DFT results

1. (HI)(I2) (space group No. 2), (101) face: r2SCAN+rVV10 surface energy 0.18 J/m²